Simulation summary

compound  space group  system  theory  result
MgSnAsSb  #160  -  r²SCAN  V/N 30.9 A^3/atom
AlVO4  F-43m  +2% biaxial strain in the (001) plane, other dimensions held  BLYP+U  frequency of the lowest Γ-point optical mode (negative values denote imaginary frequencies) 107.1 cm^-1